crystal; symmetry; case; theory; remark; maximum zone-center phonon frequency (no LO-TO splitting) [cm^-1]
trigonal ordered GaTe₀.₅Se₀.₅; P-3m1, trigonal; uniaxially strained by +0.75% along [1-100]; MACE-MPA-0+D3(BJ) (machine-learned potential); without LO-TO splitting; 271
cubic BaSrHfPbO₆; F-43m, cubic; -; MACE-MPA-0 (machine-learned potential); without LO-TO splitting; 748
tetragonal InAlAsSb; P-4m2, tetragonal; -; MACE-MPA-0 (machine-learned potential); without LO-TO splitting; 302
AgCu2Sb; F-43m; -; PET-OMat-S (machine-learned potential); without LO-TO splitting; 122